Calculated properties

F4 H5 In1 N1 O1 [P-1, no. 2] was studied in GW (G0W0@r²SCAN), where its calculated max. energy gap near EF equals 8.646 eV and its calculated energy gap between occupied and unoccupied states equals 8.646 eV. Within DFT (LDA), As5 Ga6 In1 P2 [Cm, no. 8] is found to have a calculated max. energy gap near EF of 0.431 eV and a calculated energy gap between occupied and unoccupied states of 0.431 eV. Within ωB97X, a neutral vacant Te site (next to 1 Cd and 3 Zn) in ordered Mg0.5Cd0.25Zn0.25Te [R3m, no. 160] (32 atoms per supercell) is found to have a calculated max. energy gap near EF of 5.970 eV and a calculated energy gap between occupied and unoccupied states of 5.970 eV. Within DD-r²SCANH, a S substitutional on O in B2 O6 Ra1 Sn1 [R-3, no. 148] (substitution level 1/18) is found to have a calculated max. energy gap near EF of 6.246 eV and a calculated energy gap between occupied and unoccupied states of 6.246 eV. Within HSE03, a neutral vacant Sb site (3-fold site) in a sheet of antimony trisulfide (30 atoms per supercell) is found to have a calculated max. energy gap near EF of 0.924 eV, a calculated energy gap between occupied and unoccupied states of 0.763 eV, a M_tot per cell of 1 μB and a largest local magnetic moment (spin contribution) of 0.194 μB. A N substitutional on O in Al1 Cl1 H4 Na2 O4 [P4/nmm, no. 129] (substitution level 1/16) was studied in DFT (r2SCAN), where its calculated max. energy gap near EF equals 2.409 eV and its calculated energy gap between occupied and unoccupied states equals 2.291 eV. S substituting for O (3-fold site) in SnSiO4 [Cmmm] (1 in 16) was studied in hybrid DFT (HSE06), where its calculated max. energy gap near EF equals 2.935 eV and its calculated energy gap between occupied and unoccupied states equals 2.935 eV. A Se substitutional on Bi (site 3 of 4) in Bi4 Mg1 O8 [P1, no. 1] (substitution level 1/8) was studied in hybrid DFT (HSE06), where its calculated max. energy gap near EF equals 1.460 eV and its calculated energy gap between occupied and unoccupied states equals 0.000 eV.